Calculated properties

Hf3Ti3Al2 (Pmm2), 1 + 1 superlattice / MACE-MPA-0 (machine-learned potential) / incompressibility: 119 GPa
Hf2Nb2C2SeS (P-6m2), periodic 1/1 multilayer / PET-OMAD-S (machine-learned potential) / incompressibility: 177 GPa
Pd2AgSn (Fm-3m) / PET-MAD-S 1.6 (machine-learned potential) / incompressibility: 127 GPa
Cr4In (I4/m) / PET-OMat-S (machine-learned potential) (remark: not the ground state) / incompressibility: 182 GPa